First-principles data

r²SCAN run on amorphous InGaZnO4, O atom (neighbours Ga at 1.84 Å (which has 4 O), In at 2.17 Å (6 O), In at 2.22 Å (6 O), In at 2.59 Å (6 O); 3.96 Å from the defect) at an O vacancy holding one H (charge +1; as H on metal; the missing O was bonded to 2 Ga and 1 Zn; nearest metals Zn at 2.2 Å, Ga at 2.2 Å, Ga at 2.4 Å, Zn at 2.8 Å and Ga at 3.2 Å) (remark: such values missed their lab check; a learned potential made the glass) finished: C_Q (e²qQ/h) of ¹⁷O = 4.38 MHz, quadrupolar asymmetry parameter η_Q = 0.11